Computed values

* CoPd2Pt (P4/mmm): r2SCAN minimum cobalt–palladium bond distance d_min 2.61 angstrom, Pt–Pt nearest-neighbor distance 2.71 angstrom
* YCrW2O8 (P2/c, no. 13): r2SCAN+U minimum tungsten–oxygen bond distance d_min 1.86 angstrom, minimum chromium–oxygen bond distance d_min 1.97 angstrom, minimum yttrium–oxygen bond distance d_min 2.15 angstrom
* TbZn2 (Imma, no. 74): r2SCAN Zn–Zn nearest-neighbor distance 2.55 angstrom, minimum terbium–zinc bond distance d_min 3.03 angstrom
* CsKNbSeS2 (P-1): r2SCAN+rVV10 minimum niobium–sulfur bond distance d_min 2.26 angstrom, minimum niobium–selenium bond distance d_min 2.41 angstrom, minimum potassium–sulfur bond distance d_min 3.23 angstrom, minimum cesium–sulfur bond distance d_min 3.53 angstrom
* GaAl2 (Fddd): r2SCAN minimum gallium–aluminum bond distance d_min 2.78 angstrom
* BaSrAgAu (F-43m, no. 216): r2SCAN minimum barium–gold bond distance d_min 3.42 angstrom, minimum strontium–silver bond distance d_min 3.42 angstrom
* CsBaYCl6 (P-31c): r2SCAN+rVV10 minimum yttrium–chlorine bond distance d_min 2.64 angstrom, minimum barium–chlorine bond distance d_min 3.06 angstrom, minimum cesium–chlorine bond distance d_min 3.42 angstrom
* Rb3GdF6 (C2/m, no. 12): r2SCAN minimum gadolinium–fluorine bond distance d_min 2.22 angstrom, minimum rubidium–fluorine bond distance d_min 2.72 angstrom
* BaSr2CaCu (P4/mmm, no. 123): r2SCAN minimum strontium–copper bond distance d_min 3.08 angstrom, minimum barium–copper bond distance d_min 3.11 angstrom, minimum barium–calcium bond distance d_min 4.35 angstrom
* La2Ni5Zn2 (R-3m): r2SCAN Ni–Ni nearest-neighbor distance 2.46 angstrom, minimum nickel–zinc bond distance d_min 2.53 angstrom, minimum lanthanum–nickel bond distance d_min 2.90 angstrom
* Cs2BeZrSe4 (Fddd, no. 70): r2SCAN+rVV10 minimum beryllium–selenium bond distance d_min 2.31 angstrom, minimum zirconium–selenium bond distance d_min 2.50 angstrom, minimum cesium–selenium bond distance d_min 3.63 angstrom
* Ca4PAt5 (C2/m, no. 12): r2SCAN+rVV10 minimum calcium–phosphorus bond distance d_min 2.85 angstrom, minimum calcium–astatine bond distance d_min 3.18 angstrom
* La2OSe2 (Pnma, no. 62): r2SCAN+rVV10 minimum lanthanum–oxygen bond distance d_min 2.37 angstrom, minimum lanthanum–selenium bond distance d_min 2.97 angstrom
* Ba2Fe2As4O11 (I4/mcm): r2SCAN+U minimum arsenic–oxygen bond distance d_min 1.76 angstrom, minimum iron–oxygen bond distance d_min 1.79 angstrom, minimum barium–oxygen bond distance d_min 2.77 angstrom
* Y4PtPTe2 (P2/m, no. 10): r2SCAN+rVV10 minimum yttrium–platinum bond distance d_min 2.80 angstrom, minimum yttrium–phosphorus bond distance d_min 2.82 angstrom, minimum yttrium–tellurium bond distance d_min 3.12 angstrom
* Cs2CdCl2F2 (I4/mmm, no. 139): r2SCAN+rVV10 minimum cadmium–fluorine bond distance d_min 2.36 angstrom, minimum cadmium–chlorine bond distance d_min 2.53 angstrom, minimum cesium–fluorine bond distance d_min 3.11 angstrom
* Bi2FeGaO6 (P1): r2SCAN+U minimum gallium–oxygen bond distance d_min 1.83 angstrom, minimum iron–oxygen bond distance d_min 1.84 angstrom, minimum bismuth–oxygen bond distance d_min 2.18 angstrom
* LaPd2B2C (I4/mmm): r2SCAN minimum boron–carbon bond distance d_min 1.48 angstrom, minimum palladium–boron bond distance d_min 2.26 angstrom, minimum lanthanum–carbon bond distance d_min 2.80 angstrom
* Y2TaIr4Ge3 (P-4m2, no. 115): r2SCAN minimum iridium–germanium bond distance d_min 2.44 angstrom, minimum tantalum–iridium bond distance d_min 2.56 angstrom, minimum yttrium–germanium bond distance d_min 3.12 angstrom
* La2NiPdO6 (C2/m): r2SCAN+U minimum palladium–oxygen bond distance d_min 2.00 angstrom, minimum nickel–oxygen bond distance d_min 2.02 angstrom, minimum lanthanum–oxygen bond distance d_min 2.38 angstrom
* K2USnO6 (Fm-3m): r2SCAN minimum tin–oxygen bond distance d_min 2.07 angstrom, minimum uranium–oxygen bond distance d_min 2.08 angstrom, minimum potassium–oxygen bond distance d_min 2.93 angstrom
* NbPt (Pmma): r2SCAN Nb–Nb nearest-neighbor distance 2.78 angstrom, Pt–Pt nearest-neighbor distance 2.78 angstrom
* ZrPd2Zn2 (C2/m, no. 12): r2SCAN Zn–Zn nearest-neighbor distance 2.49 angstrom, minimum palladium–zinc bond distance d_min 2.72 angstrom, minimum zirconium–palladium bond distance d_min 2.79 angstrom
* Ba2Ca(HPO4)2(H2PO4)2 (P2_1/c, no. 14): r2SCAN minimum hydrogen–oxygen bond distance d_min 1.00 angstrom, minimum phosphorus–oxygen bond distance d_min 1.51 angstrom, minimum calcium–oxygen bond distance d_min 2.29 angstrom, minimum barium–oxygen bond distance d_min 2.68 angstrom